First-principles data

K2VCl3F(010) slab in Immm, slab thickness = 7.3 Å
functional: HSE06
remark: not the ground state
maximum site-projected spin moment: 2.427 μB